Simulation summary

compound & system & method & remark & shortest Co-N distance from the solute [Å] & shortest Co-Mo distance from the solute [Å] & Bader charge of the Co solute [e] & Hirshfeld magnetic moment of the Co solute [μB] & Voronoi volume of the Co solute [Å³] \\
\hline
Co substituting for Si at the coincidence interface of tetragonal MoSi2(110) with β-Si3N4(0001) & most stable site, one solute atom per 0.53 nm², matched at 3:1 surface cells, rotated by 29.9°, Si3N4 strained by 3.1% and 2.8% & r²SCAN & an idealized interface, with no sites tried inside the Si3N4 & 1.81 & 2.48 & 0.26 & 1.39 & 13.4 \\